Simulation summary

Experiment gives bulk SnO2 (P42/mnm) a band gap of 3.6 eV (bulk). Calculations on the (100) surface of rutile SnO2 in P42/mnm (11.9 Å film) with HSE06@PBE yield a theoretical band gap of 2.90 eV.
Calculations on SnSi4C5 in Cm with LDA yield a volume of 11.2 Å³ per atom.
Calculations on a freestanding sheet of Sb4Se3S3 in P2/m (2 monolayers) with PBE+D3(BJ) yield a mean distance to the nearest neighbour of 2.740 Å, a height between the outermost atoms of 16.06 Å and a mean spacing of the layers of 9.268 Å.
Calculations on a (100) slab of TiSe in Pnma (slab thickness = 12.8 Å) with PBEsol (remark: doubtful: the cells may differ in a second way, such as a distortion that only some of them made, so their differences needn't come from the stated change) yield a density of states within about 0.2 eV of the Fermi level of 0.961 states/eV per atom.
Calculations on SnPbSi4C2Ge4 in Cm with SCAN (remark: doubtful: it includes the strain energy of another functional's geometry) yield a formation energy of 0.44 eV per atom.
Calculations on Sb incorporated on the Se sublattice (site 3 of 5) in CdZn4Se5 in R3m (20% Sb doping) with r2SCAN (remark: doubtful) yield a net spin moment of the cell of 0.306 μB and a largest spin moment on one atom of 0.124 μB.
With r2SCAN, we obtain for a (0001) slab of C40 NbSi2 (slab thickness = 4.4 Å) (remark: doubtful: it includes the strain energy of another functional's geometry) a surface energy of 2.26 J/m².
Calculations on the (11-20) surface of Al2NP in P3m1 (7.0 Å film) with LDA yield an electron affinity of 3.83 eV.
Experiment gives AlAs (zincblende, F-43m) an electron affinity of 3.5 eV (298 K). With PBE, we obtain for a (11-20) slab of wurtzite AlAs (slab thickness = 4.0 Å) an electron affinity of 3.70 eV.
Calculations on a (11-20)-cut slab of MgZnSe2 (thickness: approx. 10 Å) with PBEsol yield an electron affinity of 3.70 eV.
Calculations on a (001) slab of C11b TaNi2 (slab thickness = 7.8 Å) with PBEsol yield a mean distance to the nearest neighbour of 2.534 Å, a distance between the film's outermost nuclei of 6.358 Å and a shortest distance between two atoms of 2.532 Å.
With LDA, we obtain for In incorporated on the Ni sublattice in hexagonal NiSe (sublattice concentration 1/16) a density of states within about 0.4 eV of the Fermi level of 0.637 states/eV per atom.
Calculations on a (11-20) slab of Mg2ZnS3 in P-3m1 (slab thickness = 5.4 Å) with PBE+D3 (remark: doubtful: it includes the strain energy of another functional's geometry) yield a surface energy of 1.21 J/m².
Calculations on Ba2ZnWO6 in Fm-3m with GW (G0W0@PBE) yield a theoretical band gap of 4.38 eV.
When TiO2 (rutile, P42/mnm) is measured, the electron affinity is 4 eV. With PBE, we obtain for a (100) slab of columbite TiO2 (slab thickness = 6.9 Å) an electron affinity of 5.30 eV.
With PBEsol, we obtain for Ru3IrO8 in C2/m a density of states within about 0.4 eV of the Fermi level of 0.545 states/eV per atom.
Calculations on a (010) slab of K4HfCS6 in Imm2 (slab thickness = 5.7 Å) with rSCAN yield an ionization energy of 4.22 eV.
With PBEsol, we obtain for a neutral missing Si atom in cubic SiP2 (supercell of 24 atoms) a density of states within about 0.4 eV of the Fermi level of 0.306 states/eV per atom.
Calculations on a (110)-cut slab of FeRh (thickness ~11 Å, In replacing the outermost Fe atoms) with PBE yield a work function of 4.27 eV.
Calculations on a freestanding sheet of CdCl2-type CoCl2 (2 monolayers) with r²SCAN+rVV10 yield an ionization energy of 6.87 eV.
With PBE, we obtain for a sheet of WMoS3Se in Cm (1 layer) (remark: doubtful) an electron affinity of 4.17 eV.
With SevenNet-l3i5 (machine-learned potential), we obtain for the (11-20) surface of NbMoAs2 in P-6m2 (9.5 Å film) a surface energy of 0.86 J/m².
With MACE-MPA-0 (machine-learned potential), we obtain for Sb3As4P in R3m (remark: doubtful: it relaxed to a cell whose proportions differ from the given one's by over 8%) an elastic constant C44 of 15.61 GPa and a highest zone-centre vibration of the computed cell of 245.5 cm⁻¹.
Calculations on a (10-10) slab of Ti in P6/mmm (slab thickness = 16.7 Å) with LDA yield a density of states within about 0.2 eV of the Fermi level of 1.237 states/eV per atom.